ωB97M-V/SMD//B3LYP-D4 gives OH⁻-mediated Si–Si scission of SiH3-SiH3 (a cluster representing silicon) in aqueous medium (no further explicit waters, etchant at 1 mol/L, associative path) (remark: this method missed its lab check; the vibrations don't confirm a saddle; with so few waters the separated reactants lie too high, so the etchant seems too reactive) an electronic energy of the first transition state relative to the separated reactants (Si-O forms) of -4.7 kJ/mol.
ωB97M-V/SMD//B3LYP-D4 predicts that the aqueous oxidation of the Ge-S bond of GeH2(OH)-SGeH3 (a cluster model of GeS2) by H2O2 (3 further explicit waters, etchant at 1 mol/L, multistep oxidation) (remark: this method missed its lab check; probably too high, as this functional overestimates saddles with a long O-O bond) has an electronic energy of the first transition state relative to the separated reactants (S-O forms and O-O breaks) of 106.7 kJ/mol.
ωB97M-V/SMD//B3LYP-D4 gives Ge–Si bond oxidation by peracetic acid in water (Ge(OH)3–SiH3 cluster model of SiGe) (3 additional explicit water molecules, 1 M etchant, stepwise oxidation) (remark: this method missed its lab check) an electronic energy of the first transition state relative to the separated reactants (Si-O forms, Ge-Si breaks and 3 H transfers) of 12.8 kJ/mol, an electronic energy of the intermediate relative to the separated reactants (with the bond broken and nothing in its place) of -60.5 kJ/mol and an electronic energy of the second transition state relative to the separated reactants (Ge-O forms, O-O breaks and H transfer) of -25.5 kJ/mol.
ωB97M-V/SMD//B3LYP-D4 predicts that Si–Si bond rupture in aqueous medium with F⁻ as the etching species (silicon represented by the cluster SiF3–SiH(SiH3)2) (associative pathway, 3 additional explicit waters, etchant concentration 1 mol/L) (remark: this method missed its lab check; no saddle was found, so a constrained structure stands in for it) has an electronic energy of the first transition state relative to the separated reactants (Si-F forms) of -37.7 kJ/mol.
ωB97M-V/SMD//B3LYP-D4 gives the aqueous-phase hydrolysis of the In-P linkage by H3O⁺ in the In(OH)2(H2O)-PH2 cluster representing InP (3 additional explicit water molecules, 1 M etchant, hydrolysis) (remark: this method missed its lab check; includes the metal's uptake of water; the metal may hold too few waters) an electronic energy of the first transition state relative to the separated reactants (3 H transfers) of -10.2 kJ/mol, an electronic energy of the intermediate relative to the separated reactants (with the bond whole and no new group other than water on the metal) of -77.4 kJ/mol and an electronic energy of the product complex relative to the separated reactants of -75.3 kJ/mol.
ωB97M-V/SMD//B3LYP-D4 gives the aqueous cleavage of the Si-N bond of Si(NH2)3-N(CH3)SiH3 (a cluster model of SiCN) by HF with H3O⁺ (3 further explicit waters, etchant at 1 mol/L, its parts already together, associative path) (remark: this method missed its lab check; no saddle was found, so a constrained structure stands in for it) an electronic energy of the first transition state relative to the separated reactants (Si-O forms) of -104.3 kJ/mol.
ωB97M-V/SMD//B3LYP-D4 predicts that NH2O⁻-induced splitting of GeH(SiH3)(OH)-SiH3 (SiGe model cluster) at its Ge–Si bond under aqueous conditions (direct mechanism with no adduct intermediate, 3 additional explicit waters, etchant concentration 1 mol/L) (remark: this method missed its lab check; no saddle was found, so a constrained structure stands in for it) has an electronic energy of the first transition state relative to the separated reactants (Ge-O forms and Ge-Si breaks) of 25.7 kJ/mol.
ωB97M-V/SMD//B3LYP-D4 predicts that the aqueous cleavage of the Si-N bond of SiF3-NHCH3 (a cluster model of SiCN) by H3PO4 (3 further explicit waters, etchant at 1 mol/L, associative path) (remark: this method missed its lab check; no saddle was found, so a constrained structure stands in for it) has an electronic energy of the first transition state relative to the separated reactants (Si-O forms) of -23.7 kJ/mol.
ωB97M-V/SMD//B3LYP-D4 gives HF2⁻-induced splitting of In(OH)F(H2O)-OIn(OH)2(H2O) (In2O3 model cluster) at its In–O bond under aqueous conditions (3 additional explicit water molecules, 1 M etchant, pathway in which the metal first binds the incoming group) (remark: this method missed its lab check; includes the metal's uptake of water; the metal may hold too few waters; forms with a further bridge, which can be much lower, were left out) an electronic energy of the first transition state relative to the separated reactants (In-F forms) of -125.2 kJ/mol, an electronic energy of the first intermediate relative to the separated reactants (with the bond whole and a new group other than water on the metal) of -176.7 kJ/mol, an electronic energy of the second transition state relative to the separated reactants (In-F forms) of -128.8 kJ/mol, an electronic energy of the second intermediate relative to the separated reactants (with the bond whole and a new group other than water on the metal) of -172.9 kJ/mol and an electronic energy of the third transition state relative to the separated reactants (In-O breaks) of -116.8 kJ/mol.